Computed values

hexagonal elemental ruthenium (P6₃/mmc), O in an interstitial site at the coherent twin boundary with (10-11) twin plane by RPBE on r2SCAN geometries (remark: not checked against measurements) → segregation energy (on the lowest site in the fault, negative if bound) -0.746 eV
EtSH adsorbed on bare 4H-SiC(11-20), molecularly adsorbed at 0.93 per nm² by ωB97M-V//r2SCAN+rVV10 (remark: the same calculation in r2SCAN+rVV10 missed its lab check; at best metastable, as a reacted form is lower in r2SCAN+rVV10) → adsorption energy (negative if bound) -1.54 eV
α-cristobalite SiO₂(101) slab terminated by 4.9 single Si–OH groups per nm² of surface, etch step (*CH2)SiF3 + HF(g) + NH3(g) → *CH3 + NH3(g) + SiF4(g) (HF breaking the last Si-C back bond, with NH3 as the proton's relay), periodic slab with a lateral area of 1.63 nm² by HSE06-D3(BJ)//r2SCAN+rVV10 (remark: r2SCAN+rVV10 missed its lab check on barriers; a barrierless path may exist; a higher saddle may lie on the way; the saddle covers only a later part of the step) → transition-state energy (relative to the separated reactants) 0.01 eV
HfO2 (Pca21), Zr on Hf's site next to a vacancy of O, charge -1, spin 1/2, on the O site with 4 Hf at a mean 2.18 Å, about C1 symmetry, nucleus: O with 3 Hf at 2.02 to 2.17 Å, 5.48 Å from the atom with the most spin by DD-PBE0 on HSE06 geometries (remark: the electron may be partly the host's own) → isotropic ¹⁷O hyperfine coupling a -6.54 MHz, axial ¹⁷O hyperfine coupling b (A∥ = a + 2b) -0.85 MHz, quadrupole coupling eQVzz/h of ¹⁷O 1.73 MHz, net spin on the atom (in its Voronoi cell) 0.007 electrons
otherwise H-terminated Si(110), band of the Si-H stretch of SiH bonded to three Si (one mode per cell) at the reacting site before the step Cl* + H* → HCl(g) (at two top atoms that face each other across a trough (Ge-Cl and Ge-H)), lateral cell size 1.3 nm² by r2SCAN+rVV10 → harmonic wavenumber 2180 cm-1, anharmonic wavenumber (Morse estimate) 2102 cm-1, harmonic wavenumber with D in place of H 1568 cm-1
hexagonal tantalum diboride (P6/mmm), F interstitial defect (Fᵢ), energetically preferred site, F with 1 neighboring B, referenced to F₂ gas by r2SCAN (remark: not checked against measurements; the real crystal is probably full of vacancies, unlike this ideal one) → solution energy (without zero-point energy) 3.27 eV, solution energy (with zero-point energy) 3.32 eV
Ge(111) with a single hydrogen atom chemisorbed on each first-layer germanium atom, etch step (*Ge)3GeH + F(g) → (*Ge)3Ge• + HF(g) (F• taking H), periodic slab with a lateral area of 1.25 nm² by RPBE//r2SCAN+rVV10 (remark: not checked against measurements; a state is metallic, and so sensitive to the k-mesh) → reaction energy (from the separated reactants to the adsorbed products, before desorption) -3.13 eV, desorption energy of the gaseous product 0.13 eV
CuInP2S6-type monolayer of CuBiP2Se6 in its polar form, taken dipole up, perpendicular applied field D/ε0, positive when pointing up, clamped-ion by PBEsol (remark: not checked against measurements) → calculated band gap at 2 V/nm 1.281 eV
hexagonal tungsten monocarbide (P-6m2), Br interstitial defect (Brᵢ), other low-energy position, Br in place of a host C pushed off-site, Br neighbors W ×6 and C ×9, Br offset 0.07 Å from the nearest regular C lattice site by r2SCAN (remark: not checked against measurements; the small cell strains the interstitial, raising its energy) → relative energy (above r2SCAN's most stable site, which has Br next to 6 W and 9 C, host C displaced off the lattice sites; without zero-point energy) 0.13 eV
the reaction Hf(HCl)NCl3* → HfNCl3* + HCl* on Hf/N-terminated HfN(100) by harmonic transition-state theory on optB88-vdW//rev-vdW-DF2 (remark: the same calculation in rev-vdW-DF2 missed its lab check on barriers; freeing the products takes more than this barrier; only an estimate, as no saddle converged; a reactant or product has no intact minimum) → log10 of the forward rate constant in s⁻¹ (200 °C) 9.2, log10 of the forward rate constant in s⁻¹ (300 °C) 9.8, log10 of the forward rate constant in s⁻¹ (400 °C) 10.2
bare Pt(111), ordered monolayer of the thiol C2H6S (R-SH → RS* + ½ H2, R = ethyl), 5 molecules per nm², 1 per cell by BEEF-vdW on rev-vdW-DF2 geometries (remark: this kind of calculation missed its lab check; such changes were mostly too negative) → change in work function on coating -2.19 eV
non-crystalline In-Zn oxide of metal composition In:Zn = 1:2, Zn atom (bonded to 4 O; to 5 O without the defect; 2.81 Å from the defect) at interstitial H (charge -1; as H on metal; nearest metals Zn at 1.8 Å, In at 1.9 Å, In at 2.3 Å, Zn at 2.8 Å and Zn at 3.2 Å) by r2SCAN (remark: not checked against measurements; a learned potential made the glass; usually not the lowest form at this charge; includes a lasting rearrangement of the glass; without the cell's charged background, about 0.2 eV higher per unit of positive charge; with the core hole its sign may differ) → initial-state Zn 1s binding-energy shift (relative to its element's mean in the defect-free film) 0.15 eV, initial-state Zn 1s binding-energy shift (relative to the same atom without the defect) 0.17 eV
rutile SnO2 (P42/mnm), Al on Sn's site next to Nb on Sn's site, charge +1, spin 1/2, about Cs symmetry, nucleus: O with 1 Al at 2.03 Å and 2 Sn at 2.22 to 2.25 Å, with the most spin by HSE06 → isotropic ¹⁷O hyperfine coupling a -53.8 MHz, axial ¹⁷O hyperfine coupling b (A∥ = a + 2b) -129 MHz, quadrupole coupling eQVzz/h of ¹⁷O -13.0 MHz, field-gradient asymmetry η 0.10, net spin on the atom (in its Voronoi cell) 0.876 electrons, net s spin on the atom (in its PAW sphere) 0.013 electrons
amorphous Ga-Zn oxide (Ga:Zn = 5:1), Ga atom (bonded to 5 O at 1.88 to 2.07 Å), defect-free, quenched sample 5 by HSE06 on r2SCAN geometries (remark: such values missed their lab check; a learned potential made the glass) → quadrupole coupling C_Q of ⁷¹Ga 9.5 MHz
orthorhombic Ba₅Ti₄O₁₃ (Fmm2) by LDA (remark: the same calculation in r2SCAN+rVV10 missed its lab check; functionals disagree over twofold along one direction; the cell is polar, so this may be a frozen ferroelectric's response) → static dielectric constant (at 0 K) 86.2
dissociation of adsorbed Si₃H₈ into adsorbed SiH₃SiH₂SiH₂ and H on I-covered, Si-terminated tetragonal MoSi₂(112) (5.6 I nm⁻²), simulation cell of 1.24 nm² in the surface plane by RPBE//rev-vdW-DF2 (remark: the surface itself rearranges; the layer rearranges into a higher form than its reference, and a lower one may exist; the barrier may be far too high, as the path may not begin at the reactant's lowest pose; the search may have missed a lower arrangement of the layer) → reverse activation barrier from the separately adsorbed products 1.03 eV
HF₂⁻-mediated Si–N bond breaking in the SiF₃-N(SiH₃)₂ cluster model of silicon nitride in water, 1 explicit waters beyond the reactants, c(etchant) = 1 mol/L, associative by DLPNO-CCSD(T)/CBS//B3LYP-D4 plus ωB97M-V/SMD solvation (remark: this method missed its lab check; the change with temperature is unreliable; with so few waters the barrier may be far off; ωB97M-V's Si-N barriers are far below those from measured etch rates) → log10 of the Eyring rate per bond in s⁻¹ (80 °C, 1 mol/L of etchant) 5.4
beta-Ga2O3 (C2/m), Hg on Ga's site, charge 0, spin 1/2, on the Ga site with 6 O at a mean 2.00 Å, about C1 symmetry, nucleus: Ga with 6 O at 1.92 to 2.10 Å, 3.19 Å from the atom with the most spin by HSE06 → quadrupole coupling eQVzz/h of ⁶⁹Ga 14.1 MHz, field-gradient asymmetry η 0.27, net spin on the atom (in its Voronoi cell) -0.003 electrons, net s spin on the atom (in its PAW sphere) -0.002 electrons, net p spin on the atom (in its PAW sphere) -0.002 electrons
NbSi2 (P6222), (0001) surface, C40 structure, 19.7 Å slab, relaxed in the 1×1 cell, cut between atomic planes 2.19 Å apart, with Nb and Si outermost on both sides, for the outermost Si atom by r2SCAN (remark: r2SCAN probably overstates the clean faces' magnetism) → outward displacement from the bulk site 0.03 Å, lateral displacement from the bulk site 0.12 Å, Bader charge -0.41 e, shortest Si-Si distance 2.593 Å
solid Fe3(CO)9Te2, molecular crystal, space group P-1, 2 formula units per primitive cell by rev-vdW-DF2 → mean Fe-C bond length 1.768 Å, mean Fe-Te bond length 2.540 Å, mean bridged Fe-Fe distance 2.733 Å, shortest intermolecular Te-O contact 3.33 Å, shortest intermolecular O-C contact 3.16 Å, shortest intermolecular Te-Te contact 3.91 Å
aluminium nitride, substitutional C on the Al site (C_Al), spin state with total moment 1 μB for defect charge -2 and 0 μB for defect charge -3, metastable form of the defect at charge -2 by HISS (remark: one charge is never the lowest (negative U); such barriers missed their lab check, and real ones can be far lower) → classical capture barrier from the configuration-coordinate curves (electron capture at charge -2) 0.02 eV, Marcus capture barrier (electron capture at charge -2) 0.03 eV
C (Fd-3m), Tc on C's site, charge 0, spin 1/2, about D2d symmetry, nucleus: Tc with 12 C at 1.83 to 2.59 Å, part of the defect and with the most spin by r2SCAN on HSE06 geometries → net spin on the atom (in its Voronoi cell) 0.763 electrons
near-interface V_Ga at the Al₂O₃/In₀.₅Ga₀.₅As(001) interface, As-terminated, 8.4 Å toward the In₀.₅Ga₀.₅As interior from interface 2, at the lower, As-terminated (001) face of In₀.₅Ga₀.₅As against Al₂O₃, 4 As neighbour shell by TASK (remark: one site in one model; the defect moves or rebonds away from this site; not converged with the cell's size; the same calculation in HSE06 missed its lab check) → effective correlation energy U (charge 0) -0.27 eV
hexagonal Ti₂AlC (P6₃/mmc), Fe diffusion by exchange with a vacancy, occupying the Al lattice site, associated with a missing Al atom by r2SCAN (remark: not checked against measurements) → solute-vacancy binding energy (positive if they attract) 0.10 eV
non-crystalline In-Ga oxide of metal composition In:Ga = 1:2, O atom (neighbours Ga at 1.80 Å (which has 4 O), In at 2.10 Å (5 O), In at 2.31 Å (6 O)), pristine, quenched model 8, 1 eV broadening, energies calibrated against the measured ZnO peak by LAK with a full core hole on r2SCAN geometries (remark: not checked against measurements; a learned potential made the glass) → peak cross-section of the O K-edge absorption (1st of 3 peaks) 1.11 Mb, peak cross-section of the O K-edge absorption (2nd of 3 peaks) 0.98 Mb, peak cross-section of the O K-edge absorption (3rd of 3 peaks) 0.42 Mb
excess Ni atom in non-crystalline Si₄O₅N₂, q = 0, mean over supercells by DD-PBE0 on r2SCAN geometries (remark: not checked against measurements; a learned potential made the glass; a saddle is unconfirmed) → barrier to migrate 10 Å from its lowest site 2.71 eV
SiOₓ glass (x = 1.5, simulated as Si₄₄O₆₆), reaction Si-Si + HCl → Si-Cl + H-Si of one molecule with one Si-Si bond, at a 2.33 Å bond chosen as representative, where the Si under attack is bound to 3 O and 1 Si and the departing Si to 1 O and 3 Si, the latter's back bonds at 104°, 108° and 114° to the bond by r2SCAN on r2SCAN+rVV10 geometries (remark: the same calculation in r2SCAN+rVV10 missed its lab check on reaction energies; the glass is a bond-switching model) → reaction energy (from the free gas and the empty glass, negative if favourable) 0.40 eV
the reaction MoO2Cl2* → MoO2Cl* + Cl* on Mo(110) precovered with 3.6 C2H5 per nm², 1.12 nm² cell by harmonic transition-state theory on rev-vdW-DF2 (remark: this method missed its lab check on clean surfaces' barriers; the layer rearranges into a higher form than its reference, and a lower one may exist; it may split as it lands; no saddle, and the path may rise further; may be too fast, as any rise to the separated fragments isn't counted) → log10 of the forward rate constant in s⁻¹ (200 °C) 9.9, log10 of the forward rate constant in s⁻¹ (300 °C) 10.5, log10 of the forward rate constant in s⁻¹ (400 °C) 10.8
monoclinic zirconium oxide (P2₁/c), substitutional Mg on the Zr site (Mg_Zr), spin magnetic moments of 0 and 1 μB in charge states 0 and -1, respectively by DD-r2SCAN (remark: one charge is never the lowest (negative U); one vibration describes it poorly; from an extrapolated curve; such values missed their lab check) → Huang Rhys factor (charge 0, from the geometry of charge -1) 32
(0001)-oriented β-Si₃N₄ covered by NH₂ and NH species at respective areal densities of 6.0 and 6.0 per nm², etch step (*N)SiF3 + H(g) → *N• + SiHF3(g) (H• breaking the last Si-N back bond, from the Si side; once the site has reacted with 2 HF), periodic slab with a lateral area of 1.50 nm² by HSE06-D3(BJ)//r2SCAN+rVV10 with a CCSD(T) cluster correction (remark: this method missed its lab check on barriers; a lower path may exist; any barrier to the etchant's arrival is left out; semilocal DFT tends to lower or remove radicals' barriers; the saddle covers only a later part of the step; the saddle covers only part of the step) → reverse barrier (from the adsorbed products) 0.43 eV
trigonal tungsten hemicarbide (P-31m), Os diffusion by exchange with a vacancy, occupying the W lattice site, associated with a missing W atom by optB86b-vdW on r2SCAN geometries (remark: the same calculation in r2SCAN missed its lab check) → activation energy of diffusion at a fixed vacancy concentration 2.43 eV
ScF₃(100) at its fivefold site, reaction Sc(CF3COO)2* + F* + CF3COOH(g) → Sc(CF3COO)3* + HF(g) at a top Sc atom (originally bonded to 5 F), lateral cell area of 1.62 nm² by rev-vdW-DF2//r2SCAN+rVV10 (remark: not checked against measurements; a state may be metastable; includes a rearrangement of the surface) → reaction energy of the ligand's uptake 0.12 eV